Task: estimate the r2SCAN+rVV10 result for the band of the antisymmetric deformation of SiH3 bonded to O (2 modes per cell) at the reacting site before the step O-SiH3* + H2O → O-SiH2(OH)* + H2 (earlier: SiH3(NiPr2) binds at O-H and loses NiPr2 as HNiPr2) on α-cristobalite SiO₂(101) with a single-silanol density of 4.9 nm⁻² (1.6 nm² per periodic cell) (remark: not checked against measurements).
Answer: infrared intensity (per cell, field normal to the surface) 26 km/mol